{"formula": "Sc8As3Se4", "sg": "C2/m, monoclinic", "case": "S_{Se} defect (site 1 of 3), 25% S substitution", "xc": "DFT (r2SCAN)", "density of states within about 0.4 eV of the Fermi level [states/eV per atom]": 0.462}
{"formula": "Ba2SnPbOs2O12", "sg": "C2, monoclinic", "xc": "DFT (LDA)", "computed band gap [eV]": 0.0}
{"formula": "MoAlSb", "sg": "I4mm", "xc": "DFT (PBEsol)", "elastic constant C33 [GPa]": 311.1, "elastic constant C44 [GPa]": 139.0, "Poisson's ratio (Hill average)": 0.188, "longitudinal speed of sound in a polycrystal [km/s]": 6.323, "transverse speed of sound in a polycrystal [km/s]": 3.920, "elastic Debye temperature [K]": 501.8}
{"formula": "AsSeCl", "sg": "C2/m, monoclinic", "case": "freestanding sheet, 1-layer", "xc": "PBEsol+D3", "cleavage energy [J/m2]": 0.4}
{"formula": "Ta4AlSi", "sg": "I422", "case": "(100) surface, 9.3 Å film", "xc": "hybrid DFT (HSE06)", "density of states within about 0.2 eV of the Fermi level [states/eV per atom]": 0.586}
{"formula": "Nb2C", "sg": "P-3m1", "case": "(11-20) surface, 7.8 Å film", "xc": "optB88-vdW", "remark": "doubtful: it includes the strain energy of another functional's geometry", "surface energy [J/m2]": 3.2}
{"formula": "TlMnAsI6", "sg": "P312", "xc": "PET-OMat-S (machine-learned potential)", "remark": "without LO-TO splitting", "top optical phonon [cm-1]": 167}
{"formula": "LuCuAs2", "sg": "P4/nmm", "case": "(100) surface, 9.5 Å film", "xc": "hybrid DFT (HSE06)", "density of states within about 0.2 eV of the Fermi level [states/eV per atom]": 0.265}
{"formula": "Nb6Zr2VCr3", "sg": "Cmmm, orthorhombic", "xc": "MACE-MPA-0 (machine-learned potential)", "volume [Å³/atom]": 17}
{"formula": "CaBiO3", "sg": "R3, rhombohedral", "case": "Na_{Ca} defect (site 2 of 2), 25% Na substitution", "xc": "hybrid DFT (HSE06)", "remark": "doubtful: the cell isn't fully relaxed", "computed widest gap near the Fermi level [eV]": 1.556, "computed gap between filled and empty levels [eV]": 0.644, "net spin moment of the cell [μB]": 1, "largest spin moment on one atom [μB]": 0.163}
{"formula": "AlB2N3", "sg": "P63/mcm", "case": "sheet, 3 layers", "xc": "N12", "electron affinity [eV]": 1.6}
{"formula": "VFe2Pt3(101) surface", "sg": "P4/mmm, tetragonal", "case": "film thickness 10.5 Å", "xc": "DFT (PBEsol)", "work function [eV]": 4.9}
{"formula": "fcc Fe", "sg": "Fm-3m", "xc": "PBEsol+DMFT", "largest lasting moment of a d shell in the paramagnet [μB]": 1.619, "largest instantaneous moment of a d shell [μB]": 2.340}
{"formula": "CaF2", "sg": "P42/mnm, tetragonal", "xc": "hybrid DFT (HSE06)", "computed band gap [eV]": 8.9, "measured": "CaF2 (Fm-3m): band gap = 12.6 eV"}
{"formula": "SrMgZn2F8", "sg": "Cmmm, orthorhombic", "case": "Ga_{Zn} defect, 1 out of 8", "xc": "DFT (PBEsol)", "substitution energy [eV]": 1.2}
{"formula": "LaPtSn2", "sg": "P21/m, monoclinic", "case": "K_{La} defect (15-fold site), 1 out of 8", "xc": "AM05", "remark": "doubtful: it includes the strain energy of another functional's geometry", "substitution energy [eV]": 2.4}
{"formula": "MoPt2Si2Ge", "sg": "Pmc21, orthorhombic", "xc": "DFT (r2SCAN)", "lattice constant a [Å]": 3.514, "lattice constant b [Å]": 9.313, "lattice constant c [Å]": 5.554, "density [g/cm³]": 11.24, "mean distance to the nearest neighbour [Å]": 2.441, "shortest distance between two atoms [Å]": 2.373}
{"formula": "ordered Mg0.5Cd0.5I2", "sg": "P2/m, monoclinic", "xc": "SevenNet-0+D3(BJ) (machine-learned potential)", "volume [Å³/atom]": 35}
{"formula": "Ag2CuSnSe4(100) surface", "sg": "I-4, tetragonal", "case": "film thickness 5.9 Å", "xc": "DFT (PBEsol)", "work function [eV]": 5.1}
{"formula": "Mg7In2(11-20) surface", "sg": "P-31m, trigonal", "case": "film thickness 11.0 Å", "xc": "PBEsol+D3(BJ)", "work function [eV]": 3.7}
{"formula": "RuCu4Al5", "sg": "Cm", "case": "neutral Cu-on-Al antisite (next to 5 Cu and 1 Ru), 30-atom cell", "xc": "DFT (PBEsol)", "density of states within about 0.4 eV of the Fermi level [states/eV per atom]": 0.350}
{"formula": "ordered Ba0.75Ca0.25Se", "sg": "P4/mmm, tetragonal", "case": "V_{Ba}^{0} defect (site 1 of 2), 32-atom cell, chemical potentials of the pure elements", "xc": "DFT (r2SCAN)", "defect formation energy [eV]": 7.2}
{"formula": "CaPtP(11-20) surface", "sg": "P-6m2, hexagonal", "case": "film thickness 4.0 Å", "xc": "HISS", "density of states within about 0.2 eV of the Fermi level [states/eV per atom]": 0.348}
{"formula": "Mg5Zn4", "sg": "I4/mmm", "case": "(100) surface, 13.1 Å film", "xc": "DFT (r2SCAN)", "surface energy [J/m2]": 0.8}